First-principles data

bare (110) face of tungsten, reaction MoO2(acac)2 → C10H13MoO6* + H* (by C-H scission; MoO2(acac)2 = bis(acetylacetonato)dioxomolybdenum), cell footprint 1.48 nm², gas pressure set to 10 Pa by transition-state theory on optB88-vdW//r2SCAN+rVV10 (remark: r2SCAN+rVV10 missed its lab check on sticking probabilities; other bonds change too) -> log10(k_rev/s⁻¹) at 250 °C 4.0, log10 of the reaction probability per impingement at T = 250 °C 0.0
bare (0001) face of ruthenium, reaction Hf(NO3)4 → HfN4O12* (with its ring open) at a full inhibitor layer of acetic acid (bound by AcOH → C2H3O2* + ½ H2; 7.6 per nm²), less one molecule per cell,, cell footprint 1.57 nm², gas pressure set to 10 Pa by transition-state theory on optB88-vdW//r2SCAN+rVV10 (remark: not checked against measurements; from a constrained structure, not a true saddle; the top may be a constrained point on the way into the layer; with estimated vibrations) -> log10(k_rev/s⁻¹) at 250 °C -3.9, log10 of the reaction probability per impingement at T = 250 °C -2.3
bare TiN(100), reaction [C5H7O2]* + Zr(NMe2)4 → NMe2* + [C5H7O2]Zr(NMe2)3* (Zr(NMe2)4 = tetrakis(dimethylamido)zirconium) at a full inhibitor layer of acetylacetone (enol) (bound by Hacac → C5H7O2* + ½ H2; 3.4 per nm²), less one molecule per cell,, 1.78 nm² cell, gas at 10 Pa by transition-state theory on r2SCAN+rVV10 (remark: not checked against measurements; other bonds change too; with estimated vibrations) -> log10(k_rev/s⁻¹) at 250 °C 3.2
a-HfO2 slab with 6.7 surface OH per nm², reaction [C5H7O2]* + HfCl4 → Cl* + [C5H7O2]HfCl3* at a full inhibitor layer of acetylacetone (enol) (bound by Hacac + OH* → C5H7O2* + H2O; 3.3 per nm²), cell footprint 1.19 nm², gas pressure set to 10 Pa by transition-state theory on rev-vdW-DF2//r2SCAN+rVV10 (remark: not checked against measurements; from a constrained structure, not a true saddle; in the adsorbed product the ligand only bridges to the surface; one patch of a glass that a learned potential made; the top may be a constrained point on the way into the layer; with estimated vibrations) -> log10(k_rev/s⁻¹) at 250 °C 0.6
bare Mo(110), reaction PhPO3H2 → C6H6O3P* + H* (by O-H scission; PhPO3H2 = phenylphosphonic acid), 1.12 nm² cell, gas at 10 Pa by transition-state theory on rev-vdW-DF2//r2SCAN+rVV10 (remark: this method missed its lab check on sticking probabilities) -> log10(k_rev/s⁻¹) at 250 °C -4.3, log10 of the reaction probability per impingement at T = 250 °C 0.0